With transition-state theory on HSE06-D3(BJ)//r2SCAN+rVV10, we obtain for MoOCl4 adsorbed on a full inhibitor layer of butylphosphonic acid (bound by BuPO3H2 + OH* → PC4H10O3* + H2O; 3.4 per nm²), less one molecule per cell, on non-crystalline SiO2 with 4.1 surface OH groups per square nanometer (in-plane cell area 1.45 nm², pressure of the gas 10 Pa) (remark: not checked against measurements; one patch of a glass that a learned potential made; the slab has a lower form; with estimated vibrations) a log10 of the equilibrium fractional coverage by the intact molecule at 400 °C, ignoring reactions of -2.5.